cubic osmium telluride (OsTe2) (Pa-3) / r2SCAN / optical absorption per unit volume of a small spherical particle in water between 400 and 700 nm: 3.9 μm²/μm³ / optical absorption per unit volume of a small spherical particle in water between 700 and 1350 nm: 0.46 μm²/μm³
rhombohedral potassium erbium telluride (KErTe2) (R-3m) / r²SCAN+rVV10 / effective mass of electrons in the (001) plane: 0.40 m_e / c-axis electron effective mass: 0.74 m_e
FeGa2S4 (I-42m) / r2SCAN / bulk modulus B: 50 GPa
tetragonal strontium silver oxide (Sr5Ag2O8) (I4/mmm) / r2SCAN / G-modulus: 39.9 GPa / Young's modulus E: 106 GPa / Poisson ratio: 0.32 / density ρ: 5.78 g cm⁻³ / bulk modulus −V(∂P/∂V): 98.5 GPa / A^U: 2.9
tetragonal Mo-Al compound Mo4Al (I4/m) / r2SCAN / bare intraband plasma frequency ħω_p: 3.95 eV / minimum unscreened ħω_p over polarizations: 3.84 eV / position of the lowest plasmon resonance: 23.25 eV / solar energy absorption of an opaque layer: 39 % / fraction of daylight transmitted by a 10-nm-thick film: 11 % / hyperbolic bandwidth: 0.00 eV
monoclinic lithium chromium oxide (Li5CrO4) (P2/m) / r²SCAN+U / average volume per atom: 8.1 Å³/atom
Ca3InO (Pm-3m) / r2SCAN / bare intraband plasma frequency ħω_p: 3.78 eV / position of the lowest plasmon resonance: 1.30 eV / width of the transparent window on the high-energy side of the plasmon: 0.00 eV / solar energy absorption of an opaque layer: 61 % / fraction of daylight transmitted by a 10-nm-thick film: 56 % / mean interband ε″ (800–2500 nm): 1.4
tetragonal lithium lanthanum platinum silicide (LiLa2Pt4Si3) (P-4m2) / r2SCAN / ρλ figure of merit along the worst transport axis: 42.5 ×10⁻¹⁶ Ω m²